DFT results

| Compound | Case | Method | Remark | Result |
|---|---|---|---|---|
| methylated a-SiO2 representing SiOCH, with surface densities of 2.8 nm⁻² for Si-CH3 and 1.4 nm⁻² for OH | reaction O-H* + CoCp(CO)2 → O-Co(CO)2* + CpH (CoCp(CO)2 = dicarbonyl(cyclopentadienyl)cobalt), 1.45 nm² supercell, gas pressure 10 Pa | transition-state theory on rev-vdW-DF2//r²SCAN+rVV10 | not checked against measurements; a structure isn't fully relaxed; one patch of a glass that a learned potential made; the slab may have a lower form | Arrhenius activation energy for product desorption into the gas phase at 250 °C 0.60 eV; log10 of the rate coefficient for desorption of the gaseous product in s⁻¹ at 250 °C 11.5 |
| amorphous Al2O3 with 7.2 OH per nm² | reaction OH* + imidazole → N2C3H3* + H2O, 1.11 nm² cell, gas at 10 Pa | transition-state theory on r²SCAN+rVV10 | not checked against measurements; one patch of a glass that a learned potential made; other bonds change too; the slab has a lower form | Arrhenius activation energy for product desorption into the gas phase at 250 °C 0.95 eV; log10(A_des / s⁻¹) for the gaseous product at 250 °C 16.4; log10 of the rate coefficient for desorption of the gaseous product in s⁻¹ at 250 °C 7.3 |
| NH2/H-terminated Si(100)-(2×1) (one of each per dimer, all NH2 on the same side of the dimer row) | reaction N-H* + SiMe3(NMe2) → N-SiMe3* + HNMe2 (SiMe3(NMe2) = (dimethylamino)trimethylsilane), 1.18 nm² supercell, gas pressure 10 Pa | transition-state theory on ωB97M-V//r²SCAN+rVV10 | not checked against measurements | Arrhenius activation energy for product desorption into the gas phase at 250 °C 0.33 eV; log10 of the rate coefficient for desorption of the gaseous product in s⁻¹ at 250 °C 12.4 |
| a-WO3 with 4.1 OH/nm² (W native oxide model) | reaction O-H* + HfCl4 → O-HfCl3* + HCl at a full inhibitor layer of bis(dimethylamino)dimethylsilane (bound by SiMe2(NMe2)2 + 2 H* → SiC4H13N* + C2H7N; 2.0 per nm²), less one molecule per cell,, 1.46 nm² supercell, gas pressure 10 Pa | transition-state theory on rev-vdW-DF2//r²SCAN+rVV10 | not checked against measurements; one patch of a glass that a learned potential made; with estimated vibrations | Arrhenius activation energy for product desorption into the gas phase at 250 °C 0.37 eV; log10 of the rate coefficient for desorption of the gaseous product in s⁻¹ at 250 °C 12.3 |